- V14MoIr (space group P4/mmm, no. 123), neutral v_{V} defect (site 3 of 5), 32-atom supercell, referenced to the pure elements: r2SCAN+SOC (remark: doubtful: it includes the strain energy of another functional's geometry) formation energy 2.28 eV
- CoPdAu2In (space group P3m1), neutral Co-on-Au antisite (8-fold site), 30-atom cell, from the pure elements: HSE06 hybrid DFT (remark: doubtful: it includes the strain energy of another functional's geometry) formation energy 0.31 eV
- LaRhPd2Al4 (space group R-3m, no. 166), neutral Al_{Rh} defect, 32-atom supercell, referenced to the pure elements: r2SCAN+SOC formation energy 2.30 eV
- Sc8P3Te3S (space group R-3m, no. 166), neutral P_{i} defect, 30-atom supercell, referenced to the pure elements: PET-MAD-S 1.6 (machine-learned potential) formation energy -3.70 eV
- CdZn2S2Se (space group R3m, no. 160), neutral V_{Zn} defect (next to 4 S), 24-atom supercell, referenced to the pure elements: DFT (PBEsol) formation energy 3.55 eV
- PtSe (space group P42/m), neutral Ne interstitial, 32-atom cell, Se-rich: LAK (remark: doubtful: it includes the strain energy of another functional's geometry) formation energy 3.08 eV
- CdSiAsP (space group I2_12_12_1, no. 24), neutral V_{P} defect, 32-atom supercell, referenced to the pure elements: PBEsol+D3 (remark: doubtful: it includes the strain energy of another functional's geometry) formation energy 2.75 eV
- MgRh6Si4 (space group P-6m2, no. 187), neutral V_{Si} defect (9-fold site), 33-atom supercell, referenced to the pure elements: PET-OMat-S (machine-learned potential) formation energy 4.32 eV
- Hf2WTiO8 (space group C2), neutral O vacancy (next to 2 Hf and 1 Ti), 36-atom cell, from the pure elements: HSE06 hybrid DFT (remark: doubtful: it includes the strain energy of another functional's geometry) formation energy 5.47 eV
- spinel magnesium indium selenide, neutral V_{In} defect, 28-atom supercell, referenced to the pure elements: r2SCAN meta-GGA formation energy 5.24 eV
- Fe4NiGa2 (space group R-3m, no. 166), neutral C_{i} defect, 28-atom supercell, referenced to the pure elements: r2SCAN meta-GGA formation energy 1.73 eV
- Tl3BO3 (space group P63/m), neutral O vacancy, 28-atom cell, from the pure elements: SevenNet-l3i5 (machine-learned potential) formation energy 3.60 eV
- YPdAuIn (space group F-43m, no. 216), neutral Y_{In} defect, 32-atom supercell, referenced to the pure elements: MACE-MPA-0 (machine-learned potential) formation energy -0.23 eV
- Ni6In2N (space group Fm-3m), neutral N vacancy, 36-atom cell, from the pure elements: PET-OMat-S (machine-learned potential) formation energy 0.52 eV
- In2Al3PAs4 (space group I-4m2, no. 119), neutral V_{Al} defect (next to 2 As and 2 P), 30-atom supercell, referenced to the pure elements: r2SCAN meta-GGA formation energy 4.89 eV
- BaMg2Bi2 (space group I4/mmm, no. 139), neutral V_{Ba} defect, 45-atom supercell, referenced to the pure elements: DFT (PBEsol) (remark: doubtful) formation energy 2.83 eV